Simulation summary

AgCuZn2 [R-3m]
functional: MACE-MPA-0 (machine-learned potential)
remark: without LO-TO splitting
ω_max(Γ): 198 cm-1

Ga2AsSb [Pmn21], Sn_{Ga} center (next to 1 As and 3 Sb), on 1 of 16 sublattice sites
functional: PET-OMat-S+D3(BJ) (machine-learned potential)
ΔE_sub: 0.65 eV